Simulation summary

formula	space group	case	method	remark	substitution energy [eV]
Y2Ir3PtSi4	C222	As substituting for Si (site 3 of 3), 1 in 12	HSE06	-	0.72
Mn2InTaO6	R3, rhombohedral	S at the O position (S_{O}) (site 1 of 2), 1 out of 24	HSE06	doubtful: it includes the strain energy of another functional's geometry	3.38
Zr4Ru7Si6	Im-3m, cubic	Ti at the Zr position (Ti_{Zr}), 1 out of 8	HSE06	doubtful: it includes the strain energy of another functional's geometry	0.72
Ni3Au3Te8	R-3m, rhombohedral	Bi at the Au position (Bi_{Au}) (6-fold site), 1 out of 6	PBEsol	-	0.47
V2GaC	P6_3/mmc, hexagonal	Nb at the Ga position (Nb_{Ga}), 1 out of 8	PBEsol	-	0.94
MgCd4Hg3S8	P3m1, trigonal	Zn at the Hg position (Zn_{Hg}) (site 3 of 3), 1 out of 9	r2SCAN+D3(BJ)	-	-1.46
UNi4Zn	F-43m, cubic	Co at the Ni position (Co_{Ni}), 1 out of 16	MACE-MPA-0 (machine-learned potential)	-	0.30
CsLaTe2	R-3m, rhombohedral	P at the Te position (P_{Te}), 1 out of 14	PET-OMat-S (machine-learned potential)	-	1.96
Rh7Sn	Fm-3m, cubic	In at the Sn position (In_{Sn}), 1 out of 4	r2SCAN+SOC	doubtful	0.20
Pb3O4	Pbam, orthorhombic	B at the O position (B_{O}) (4-fold site), 1 out of 16	PBEsol	doubtful: it relaxed to a cell whose proportions differ from the given one's by over 8%	5.96
Pd2AuZn	P4/mmm, tetragonal	Hg at the Au position (Hg_{Au}), 1 out of 8	PET-OMat-S (machine-learned potential)	-	-0.11
LiNbO3	Pm, monoclinic	P at the O position (P_{O}) (2-fold site), 1 out of 18	PBEsol	-	6.21